DFT results

## HfMoO4 (I41/amd, No. 141)
r2SCAN+U results
mean Bader basin volume (Hf): 9.5 Å³
mean Bader basin volume (Mo): 10.4 Å³
mean Bader basin volume (O): 10.7 Å³

## CaCuAu4Zn2 (R-3m)
r2SCAN results
mean Bader basin volume (Ca): 13.8 Å³
mean Bader basin volume (Cu): 11.0 Å³
mean Bader basin volume (Au): 23.5 Å³
mean Bader basin volume (Zn): 13.0 Å³

## Ag9Al2Sn (P4/mmm, No. 123)
r2SCAN results
mean Bader basin volume (Ag): 18.2 Å³
mean Bader basin volume (Al): 12.2 Å³
mean Bader basin volume (Sn): 20.4 Å³

## AgNiS4 (P2/c, No. 13)
r2SCAN results
mean Bader basin volume (Ag): 18.7 Å³
mean Bader basin volume (Ni): 12.1 Å³
mean Bader basin volume (S): 20.5 Å³

## Ca3In2Ni7 (R-3m, No. 166)
r2SCAN results
mean Bader basin volume (Ca): 13.3 Å³
mean Bader basin volume (Ni): 16.9 Å³
mean Bader basin volume (In): 18.8 Å³

## AgGa4Mg (P2/m, No. 10)
r2SCAN results
mean Bader basin volume (Mg): 6.6 Å³
mean Bader basin volume (Ag): 18.7 Å³
mean Bader basin volume (Ga): 20.4 Å³

## double perovskite GdIrO6Sr2
r2SCAN results
mean Bader basin volume (Sr): 16.6 Å³
mean Bader basin volume (Gd): 13.8 Å³
mean Bader basin volume (Ir): 11.2 Å³
mean Bader basin volume (O): 13.6 Å³

## Ba3In4Sn4 (Immm)
r2SCAN results
mean Bader basin volume (Ba): 30.1 Å³
mean Bader basin volume (In): 29.9 Å³
mean Bader basin volume (Sn): 38.0 Å³